Simulation summary

[PBEsol] CsKPdSe₂ in Imm2: m_e* = 0.70 m0
[HSE06] CsRbAgP in P21/m (remark: doubtful): m_e* = 0.48 m0
[rVV10] C6H16O14 in P-1: m_e* = 0.67 m0
[r2SCAN] MgHg3Se2Te2 in Cmm2, on the lattice of MgCd3Se2Te2 (remark: doubtful: the gap is so narrow that the bands may be inverted): m_e* = 0.04 m0
[rVV10] C6H6N4O2 in P-1, +3% biaxial strain in the (001) plane, other dimensions held (remark: doubtful): m_e* = 2.93 m0
[LDA] C₁₀H₄Br₂N₄S₄ in P2₁/c, at p = 4 GPa: m_e* = 1.49 m0
[PBEsol+D3] Sn3As4 in P-43m, at 3 GPa (remark: doubtful: the gap is so narrow that the bands may be inverted): m_e* = 0.23 m0
[r2SCAN] CaSn₂Te₃ in P3̄m1, -1% equibiaxial strain in (0001): m_e* = 0.19 m0
[PBEsol] AgPbSeF in P4/nmm (remark: doubtful): m_e* = 0.71 m0
[PBEsol] Ba₃P₂O₂S₆ in P3̄m1: m_e* = 0.50 m0
[vdW-DF-cx] Bi2SO5 in P1, at 5 GPa: m_e* = 0.46 m0
[HSE06] Pb₂AlTaO₆ in Fm3̄m: m_e* = 0.27 m0
[TASK] HgAs₂ in Pna2₁: m_e* = 0.14 m0
[SCAN] GaBN₂ in P3m1, +1% equibiaxial strain in (0001): m_e* = 0.33 m0
[revTPSS] ordered Zr₀.₅Ti₀.₅O₂ in I4₁md, at p = 9 GPa: m_e* = 1.12 m0
[r²SCAN+rVV10] silver chromium thiophosphate in P2/c, [001] axis strained by +2.4%, remaining dimensions unchanged (remark: not the ground state; doubtful): m_e* = 1.53 m0
[rVV10] C₁₄H₁₀N₄O₄ in P1̄, under uniaxial strain of -0.8% in the [100] direction: m_e* = 3.65 m0
[r²SCAN+D3(BJ)] carbon ditelluride in Pbcn (remark: doubtful): m_e* = 0.70 m0
[TASK] TaF₃Br in C2/m (remark: doubtful): m_e* = 8.12 m0
[OFR2] zinc blende Si₀.₅Ge₀.₅: m_e* = 0.27 m0
[vdW-DF-cx] Li₃BiSe₄ in I4̄2m (remark: doubtful): m_e* = 0.52 m0
[r2SCAN] Rb₂Ag₂TiSe₄ in C222: m_e* = 0.93 m0
[N12] PdSnF₆ in R3̄m: m_e* = 0.61 m0
[LDA] magnesium metasilicate in P2₁/c, +3% equibiaxial strain in (100): m_e* = 0.43 m0
[r2SCAN] ordered FrNa₀.₅Li₀.₅Te in P4̄m2: m_e* = 0.22 m0
[HSE06+D3] zinc gallium sulfide in P3̄m1, at p = 4 GPa (remark: doubtful): m_e* = 0.25 m0
[r²SCAN+D3(BJ)] C₅FeO₅ in C2/c: m_e* = 3.87 m0
[r2SCAN] CdZnHfSe4 in I-4: m_e* = 0.54 m0
[rVV10] C₉H₁₄Br₆N₂O₄ in P2₁, cell parameters taken from C₉H₁₄Cl₆N₂O₄: m_e* = 1.44 m0
[HSE06+D3] trigonal elemental selenium in P3₁21, under +1.5% shear between [112̄0] and [0001]: m_e* = 0.35 m0
[MS0] radium oxide in P6₃/mmc: m_e* = 0.25 m0
[HSE06] PtSeO₄ in Cmcm, at p = 7.5 GPa: m_e* = 0.50 m0